First-principles data

## Rh-Cu-Al compound RhCu2Al3 in P-3m1
DFT-LDA results
mean density of states in a window of roughly ±0.4 eV centred on E_F: 0.251 states/eV per atom

## Hf2Ti4In3 in C2/m, neutral O interstitial, 27-atom cell
DFT-LDA results
mean density of states in a window of roughly ±0.4 eV centred on E_F: 0.961 states/eV per atom

## Au-Ag compound Au4Ag in I4/m
r2SCAN meta-GGA results
mean density of states in a window of roughly ±0.4 eV centred on E_F: 0.259 states/eV per atom

## VW4CrN6 in P3m1, Cu substituting for Cr, 1 in 4
GGA-PBEsol results
mean density of states in a window of roughly ±0.4 eV centred on E_F: 0.486 states/eV per atom
spin polarisation near the Fermi level: 1.39 %
total magnetic moment per cell: 2.2 μ_B
maximum local spin moment: 0.602 μ_B

## Nb-Ru-Pd compound Nb2RuPd5 in Pbam, N_i⁰, 32-atom cell
HISS results
mean density of states in a window of roughly ±0.4 eV centred on E_F: 0.287 states/eV per atom

## Fe-Ir compound FeIr3 in Pm-3m
DFT-LDA results
mean density of states in a window of roughly ±0.4 eV centred on E_F: 1.176 states/eV per atom
spin polarisation near the Fermi level: 0.06 %

## ordered Sn0.125Ge0.875 in C2/m, In_Sn, 1 in 4
GFN1-xTB (tight binding) results
mean density of states in a window of roughly ±0.4 eV centred on E_F: 0.146 states/eV per atom

## Mn-Pd-Ga compound MnPd2Ga in P4/mmm, Pd_Mn⁰, 32-atom cell
GGA-PBEsol results
mean density of states in a window of roughly ±0.4 eV centred on E_F: 0.424 states/eV per atom
spin polarisation near the Fermi level: -55.24 %
total magnetic moment per cell: 30.21 μ_B
maximum local spin moment: 3.912 μ_B

## Sr-La-Cu compound Sr2LaCu9 in C2/m, Zn_Cu (site 3 of 3), 1 in 27
GGA-PBEsol results
mean density of states in a window of roughly ±0.4 eV centred on E_F: 0.525 states/eV per atom

## Hf-Ni-Cu-In compound HfNiCuIn in P-3m1, Ta_Hf, 1 in 8
r2SCAN meta-GGA results
mean density of states in a window of roughly ±0.4 eV centred on E_F: 0.473 states/eV per atom

## Er-Co-In compound ErCoIn5 in P4/mmm, Cu_Co, 1 in 4
r2SCAN meta-GGA results
remark: doubtful
mean density of states in a window of roughly ±0.4 eV centred on E_F: 0.663 states/eV per atom
spin polarisation near the Fermi level: -41.88 %
total magnetic moment per cell: 10.71 μ_B

## Y4AuGaO (yttrium gold gallium oxide) in P21/m, V_Y⁰ (next to 1 Au and 1 O), 28-atom cell
r2SCAN meta-GGA results
mean density of states in a window of roughly ±0.4 eV centred on E_F: 0.527 states/eV per atom

## Y-Pd-Cu-Al compound Y2PdCuAl4 in Amm2, Au_Cu, 1 in 4
DFT-LDA results
mean density of states in a window of roughly ±0.4 eV centred on E_F: 0.353 states/eV per atom

## Hf5Ge3 in P63/mcm, Nb substituting for Hf (8-fold site), 1 in 20
r2SCAN meta-GGA results
mean density of states in a window of roughly ±0.4 eV centred on E_F: 0.462 states/eV per atom

## orthorhombic ruthenium diboride, Y_Ru, 1 in 8
r2SCAN meta-GGA results
mean density of states in a window of roughly ±0.4 eV centred on E_F: 0.286 states/eV per atom

## WTi2VO8 (tungsten titanium vanadium oxide) in Cmmm
MGGAC results
remark: not the ground state
mean density of states in a window of roughly ±0.4 eV centred on E_F: 0.282 states/eV per atom
spin polarisation near the Fermi level: 59.15 %
maximum local spin moment: 2.089 μ_B